DFT results

Ag3Co3Al [R3m] by SevenNet-l3i5 (machine-learned potential) → polycrystalline shear modulus in the Voigt-Reuss-Hill approximation 30.94 GPa, Hill Young's modulus EH 85.39 GPa, C11 188.2 GPa, C12 107.6 GPa, C13 71.64 GPa, C33 192.2 GPa
Nb8CuNi3Ga12 [R-3m] by PET-OMat-S (machine-learned potential) → polycrystalline shear modulus in the Voigt-Reuss-Hill approximation 95.01 GPa, Hill Young's modulus EH 236.6 GPa, C11 270.0 GPa, C12 85.27 GPa, C13 94.99 GPa, C33 305.9 GPa
Co3RuNi4 [P4/mmm] by MACE-MPA-0 (machine-learned potential) → polycrystalline shear modulus in the Voigt-Reuss-Hill approximation 118.0 GPa, Hill Young's modulus EH 302.8 GPa, C11 397.0 GPa, C12 135.9 GPa, C13 172.1 GPa, C33 344.1 GPa
BaRh3Zn2 [P6/mmm] by HSE06 hybrid DFT → polycrystalline shear modulus in the Voigt-Reuss-Hill approximation 48.43 GPa, Hill Young's modulus EH 127.1 GPa, C11 164.7 GPa, C12 76.69 GPa, C13 82.98 GPa, C33 204.6 GPa
Zr2NiSi3 [Fmmm] by MACE-MPA-0 (machine-learned potential) → polycrystalline shear modulus in the Voigt-Reuss-Hill approximation 88.21 GPa, Hill Young's modulus EH 218.7 GPa, VRH Poisson's ratio 0.240, longitudinal acoustic velocity (polycrystalline average) 6.760 km s⁻¹, vt (polycrystal) 3.955 km s⁻¹, elastic Debye temperature θD 518.5 K
Ag2AuAl [P4/mmm] by EAM (force field) (remark: doubtful: it relaxed to a cell whose proportions differ from the given one's by over 8%) → polycrystalline shear modulus in the Voigt-Reuss-Hill approximation 30.84 GPa, Hill Young's modulus EH 85.08 GPa, C11 182.7 GPa, C12 81.01 GPa, C13 102.9 GPa, C33 128.9 GPa
Pd8Mn [I4/mmm] by MACE-MPA-0 (machine-learned potential) → polycrystalline shear modulus in the Voigt-Reuss-Hill approximation 49.99 GPa, Hill Young's modulus EH 134.1 GPa, C11 225.5 GPa, C12 73.44 GPa, C13 125.0 GPa, C33 173.2 GPa
HfPd5Al4 [P4/mmm] by PET-OMat-S (machine-learned potential) → polycrystalline shear modulus in the Voigt-Reuss-Hill approximation 42.44 GPa, Hill Young's modulus EH 116.1 GPa, C11 165.3 GPa, C12 128.1 GPa, C13 137.9 GPa, C33 184.6 GPa
PtCo5Al6 [Cmmm] by r2SCAN meta-GGA (remark: doubtful) → polycrystalline shear modulus in the Voigt-Reuss-Hill approximation 100.7 GPa, Hill Young's modulus EH 255.3 GPa, VRH Poisson's ratio 0.267, longitudinal acoustic velocity (polycrystalline average) 6.478 km s⁻¹, vt (polycrystal) 3.651 km s⁻¹, elastic Debye temperature θD 529.2 K
ZrPt5Ag2 [I4/mmm], same cell size and shape as ZrPt5Cu2 by SevenNet-l3i5 (machine-learned potential) → polycrystalline shear modulus in the Voigt-Reuss-Hill approximation 85.34 GPa, Hill Young's modulus EH 233.1 GPa, C11 398.1 GPa, C12 247.9 GPa, C13 255.5 GPa, C33 313.5 GPa
In6BSb7 [R3] by DFT (PBEsol) → polycrystalline shear modulus in the Voigt-Reuss-Hill approximation 22.66 GPa, Hill Young's modulus EH 58.56 GPa, C11 80.79 GPa, C12 31.72 GPa, C13 27.70 GPa, C33 86.99 GPa
ZrTiSn2S8 [C2/m] by PET-OMAD-S (machine-learned potential) → polycrystalline shear modulus in the Voigt-Reuss-Hill approximation 25.00 GPa, Hill Young's modulus EH 61.73 GPa, VRH Poisson's ratio 0.234, longitudinal acoustic velocity (polycrystalline average) 4.253 km s⁻¹, vt (polycrystal) 2.505 km s⁻¹, elastic Debye temperature θD 295.0 K
MgGeTe2 [P4/mmm] by vdW-DF-cx → polycrystalline shear modulus in the Voigt-Reuss-Hill approximation 33.79 GPa, Hill Young's modulus EH 82.95 GPa, C11 104.0 GPa, C12 49.59 GPa, C13 7.04 GPa, C33 122.9 GPa
WPd6Au2 [C2/m] by MACE-MPA-0 (machine-learned potential) → polycrystalline shear modulus in the Voigt-Reuss-Hill approximation 62.78 GPa, Hill Young's modulus EH 168.5 GPa, VRH Poisson's ratio 0.342, longitudinal acoustic velocity (polycrystalline average) 4.297 km s⁻¹, vt (polycrystal) 2.105 km s⁻¹, elastic Debye temperature θD 280.3 K
Sc4SiTe3 [Pm-3m] by MACE-MPA-0 (machine-learned potential) → polycrystalline shear modulus in the Voigt-Reuss-Hill approximation 38.26 GPa, Hill Young's modulus EH 95.26 GPa, C11 149.9 GPa, C12 18.41 GPa, C44 26.19 GPa, VRH Poisson's ratio 0.245
SrSb4 [P21/c] by r2SCAN meta-GGA → polycrystalline shear modulus in the Voigt-Reuss-Hill approximation 9.18 GPa, Hill Young's modulus EH 24.72 GPa, VRH Poisson's ratio 0.346, longitudinal acoustic velocity (polycrystalline average) 2.862 km s⁻¹, vt (polycrystal) 1.387 km s⁻¹
Co7Ni3 [C2/m] by SevenNet-l3i5 (machine-learned potential) → polycrystalline shear modulus in the Voigt-Reuss-Hill approximation 91.30 GPa, Hill Young's modulus EH 234.9 GPa, VRH Poisson's ratio 0.287, longitudinal acoustic velocity (polycrystalline average) 5.810 km s⁻¹, vt (polycrystal) 3.177 km s⁻¹, elastic Debye temperature θD 477.1 K
HfZr4C4N [I4/mmm] by SevenNet-l3i5 (machine-learned potential) → polycrystalline shear modulus in the Voigt-Reuss-Hill approximation 144.9 GPa, Hill Young's modulus EH 359.9 GPa, C11 413.0 GPa, C12 157.4 GPa, C13 119.5 GPa, C33 469.9 GPa
LuGaF6 [R-3] by r2SCAN meta-GGA → polycrystalline shear modulus in the Voigt-Reuss-Hill approximation 28.45 GPa, Hill Young's modulus EH 57.00 GPa, C11 49.86 GPa, C12 -20.75 GPa, C13 19.54 GPa
Fe5NiSi2 [P-4m2] by SevenNet-l3i5 (machine-learned potential) → polycrystalline shear modulus in the Voigt-Reuss-Hill approximation 42.58 GPa, Hill Young's modulus EH 119.8 GPa, C11 350.5 GPa, C12 86.68 GPa, C13 203.2 GPa, C33 239.0 GPa
HfTaAl [P63/mmc], same cell size and shape as HfZrAl by DFT (PBEsol) → polycrystalline shear modulus in the Voigt-Reuss-Hill approximation 56.87 GPa, Hill Young's modulus EH 144.1 GPa, C11 192.5 GPa, C12 94.75 GPa, C13 34.32 GPa, C33 216.9 GPa
Cd3ZnSe3Te [Pmm2] by DFT (PBEsol) → polycrystalline shear modulus in the Voigt-Reuss-Hill approximation 17.04 GPa, Hill Young's modulus EH 46.07 GPa, VRH Poisson's ratio 0.351, longitudinal acoustic velocity (polycrystalline average) 3.625 km s⁻¹, vt (polycrystal) 1.735 km s⁻¹
Al2B3As3Sb2 [Imm2] by PET-OMat-S (machine-learned potential) → polycrystalline shear modulus in the Voigt-Reuss-Hill approximation 39.19 GPa, Hill Young's modulus EH 101.3 GPa, VRH Poisson's ratio 0.293, theoretical Vickers hardness (Hv, empirical model) 5.918 GPa, longitudinal acoustic velocity (polycrystalline average) 5.329 km s⁻¹, vt (polycrystal) 2.884 km s⁻¹
CaTiIrAl [F-43m] by PET-OMat-S (machine-learned potential) → polycrystalline shear modulus in the Voigt-Reuss-Hill approximation 35.60 GPa, Hill Young's modulus EH 97.02 GPa, C11 168.6 GPa, C12 92.06 GPa, C44 33.94 GPa, VRH Poisson's ratio 0.362
RhAgCu5Al [Pmm2] by SevenNet-l3i5 (machine-learned potential) → polycrystalline shear modulus in the Voigt-Reuss-Hill approximation 38.25 GPa, Hill Young's modulus EH 105.6 GPa, VRH Poisson's ratio 0.380, longitudinal acoustic velocity (polycrystalline average) 4.768 km s⁻¹, vt (polycrystal) 2.098 km s⁻¹, elastic Debye temperature θD 297.8 K
FePtAl [P63/mmc] by MACE-MPA-0 (machine-learned potential) → polycrystalline shear modulus in the Voigt-Reuss-Hill approximation 40.80 GPa, Hill Young's modulus EH 113.7 GPa, C11 270.1 GPa, C12 186.3 GPa, C13 99.13 GPa, C33 291.5 GPa
Pb3MgO [Pm-3m] by HSE06 hybrid DFT → polycrystalline shear modulus in the Voigt-Reuss-Hill approximation 8.46 GPa, Hill Young's modulus EH 24.11 GPa, C11 92.34 GPa, C12 34.61 GPa, C44 2.47 GPa, VRH Poisson's ratio 0.425
Sr2Au3AlSi4 [P-4m2] by SevenNet-l3i5 (machine-learned potential) → polycrystalline shear modulus in the Voigt-Reuss-Hill approximation 21.80 GPa, Hill Young's modulus EH 60.32 GPa, C11 109.6 GPa, C12 64.78 GPa, C13 77.00 GPa, C33 124.5 GPa
IrCoZn2 [P4/mmm] by MACE-MPA-0 (machine-learned potential) (remark: doubtful: it relaxed to a cell whose proportions differ from the given one's by over 8%) → polycrystalline shear modulus in the Voigt-Reuss-Hill approximation 69.80 GPa, Hill Young's modulus EH 183.8 GPa, C11 215.9 GPa, C12 142.4 GPa, C13 144.4 GPa, C33 207.5 GPa
K2TeO2F4 [I4/m] by r2SCAN meta-GGA → polycrystalline shear modulus in the Voigt-Reuss-Hill approximation 8.31 GPa, Hill Young's modulus EH 21.81 GPa, C11 30.30 GPa, C12 12.28 GPa, C13 13.25 GPa
Pb4SnS3Se2 [I4/mmm] by MACE-MPA-0 (machine-learned potential) → polycrystalline shear modulus in the Voigt-Reuss-Hill approximation 22.44 GPa, Hill Young's modulus EH 58.05 GPa, C11 75.91 GPa, C12 47.06 GPa, C13 17.66 GPa, C33 104.8 GPa
W3ZrS7Te [P3m1] by GFN1-xTB (tight binding) (remark: doubtful: it relaxed to a cell whose proportions differ from the given one's by over 8%) → polycrystalline shear modulus in the Voigt-Reuss-Hill approximation 32.48 GPa, Hill Young's modulus EH 83.20 GPa, C11 170.8 GPa, C12 40.64 GPa, C13 19.03 GPa